First-principles data

| Formula | System | Functional | Remark | Result |
|---|---|---|---|---|
| tetragonal AgInSe2(103) deposited on tetragonal CuGaTe2(103), lattice match 2 | - | hybrid DFT (HSE06) | not checked against measurements | valence band offset (film relative to the substrate) -0.76 eV; conduction band offset (film relative to the substrate) -1.08 eV |
| C2/c LuNbO4(010) on I41/a CaWO4(112) | - | r2SCAN+rVV10 | - | interfacial work of separation 0.96 J/m^2; shortest nearest-neighbor distance across the interface 2.29 Å; interface dipole (ID) 0.07 eV |
| P213 RuSi(110) on Fm-3m SrCl2(110) | - | r2SCAN+rVV10 | - | interfacial work of separation 0.75 J/m^2; shortest nearest-neighbor distance across the interface 2.30 Å; interface dipole (ID) 2.18 eV |
| crystalline HfMo on Al2O3 | - | DFT (r2SCAN) | a learned potential made the glass | Φ_m,vac (separated metal slab) 4.051 eV; work of separation W_sep without relaxation 3.743 J/m^2 |
| rhombohedral ZnGeO3(0001) with an orthorhombic YSi(010) overlayer | - | r2SCAN+rVV10 | this method failed a lab check: work of separation | interfacial work of separation 2.03 J/m^2 |
| P42/mnm MgF2(101) on C2/m Ca3V2O8(100) | - | r2SCAN+rVV10 with HSE06 band edges | - | valence band offset (film relative to the substrate) -3.11 eV; conduction band offset (film relative to the substrate) 1.52 eV |
| Fddd TiSi2(001) on Pm-3m YbIn(111) | - | r2SCAN+rVV10 | - | interfacial work of separation 1.76 J/m^2; shortest nearest-neighbor distance across the interface 2.64 Å; Φ(film) − Φ(substrate) -0.47 eV |
| cubic TiW(100) [bcc (100)]/orthorhombic Sr2Ge(100) | - | r2SCAN+rVV10 with HSE06 band edges | this method failed a lab check: a barrier's change between two metals on one substrate | Schottky barrier Φ_n 0.21 eV; Schottky barrier Φ_p 0.57 eV |
| rhombohedral B6As(10-11) with a cubic GeTe(110) overlayer | - | r2SCAN+rVV10 | - | interfacial work of separation 1.87 J/m^2; shortest nearest-neighbor distance across the interface 2.14 Å; interface dipole (ID) -0.58 eV |
| WB deposited on ZnSe(001) | - | DFT (r2SCAN) | - | interfacial energy 2.13 J/m^2 |
| ZrC deposited on N-terminated diamond(100) | - | DFT (r2SCAN) | - | interfacial energy 3.83 J/m^2 |
| P63/mmc Al5C3N(0001) on Fd-3m Ge(100) | - | r2SCAN+rVV10 | - | shortest nearest-neighbor distance across the interface 2.22 Å; interface dipole (ID) -1.10 eV |
| Te substituting for Si at the interface between GaP and the Si(001) substrate | sheet concentration of 1.69×10¹⁴ atoms/cm² | hybrid DFT (HSE06) | - | segregation energy from bulk Si -0.25 eV |
| VZn3 deposited on H-terminated diamond(110) | - | DFT (r2SCAN) | - | interfacial energy 0.64 J/m^2 |
| Al0.6Si0.4O1.03N0.44/InP heterojunction | - | r2SCAN with hybrid band edges | a learned potential made the glass; this method failed its lab check | ΔE_c (barrier for electrons) 3.11 eV; ΔE_v (barrier for holes) 1.859 eV |
| tetragonal YSi2(101)/hexagonal Si3N4(10-10) | - | r2SCAN+rVV10 with HSE06 band edges | this method failed a lab check: a barrier's change between two metals on one substrate | Schottky barrier Φ_n 3.70 eV; Schottky barrier Φ_p 2.10 eV |
| Bi(0001) on CaF2(110) (fluorite structure) | - | r2SCAN+rVV10 | this method failed a lab check: a work of adhesion's change between two substrates | interfacial work of separation 0.25 J/m^2; metal–substrate work of adhesion W_a (not exceeding 2σ_metal) 0.25 J/m^2; contact angle (CA) 102 deg |
| Be(0001) deposited on B-terminated TaB2(0001) | - | r2SCAN+rVV10 | - | interfacial work of separation 2.66 J/m^2; metal–substrate work of adhesion W_a (not exceeding 2σ_metal) 2.66 J/m^2; contact angle (CA) 71 deg; interface spacing 1.67 Å |
| Sb segregated at the SiO2/Si(110) interface on the Si site, graded interface model | sheet concentration of 1.59×10¹⁴ atoms/cm² | DFT (r2SCAN) | another sort of site lies lower; a nearly equal site gives another shift; includes band bending; an idealized interface; this method failed its lab check | electron potential energy step due to the dopant, SiO2 side minus Si side -0.56 eV |
| tetragonal CdZnTe2(100) [zincblende (110)] with a tetragonal HfSiS(001) overlayer | - | r2SCAN+rVV10 | - | shortest nearest-neighbor distance across the interface 3.57 Å; interface dipole (ID) 0.14 eV |
| TiN(001) deposited on TiSi(210) | - | r2SCAN+rVV10 | - | interfacial work of separation 1.69 J/m^2; metal–substrate work of adhesion W_a (not exceeding 2σ_metal) 1.69 J/m^2; contact angle (CA) 93 deg; interface spacing 1.75 Å |
| C15 LuIr2(110)/antifluorite Na2O(110) | - | r2SCAN+rVV10 with HSE06 band edges | this method failed a lab check: a barrier's change between two metals on one substrate | Schottky barrier Φ_n 0.35 eV; Schottky barrier Φ_p 3.24 eV |
| I-42d CdSnP2(110) on P-4m2 InGaAs2(100) [zincblende (110)] | - | r2SCAN+rVV10 | not checked against measurements | valence band offset (film relative to the substrate) -0.39 eV; conduction band offset (film relative to the substrate) 0.21 eV |
| GaAs0.1875P0.625Sb0.1875/GaP, strained to GaP (001) | - | HSE06 + spin-orbit coupling | - | conduction band offset (second layer relative to the first layer) 0.160 eV; valence band offset (first layer relative to the second layer) 0.684 eV; calculated bandgap of the first layer 1.374 eV; calculated bandgap of the second layer 2.218 eV |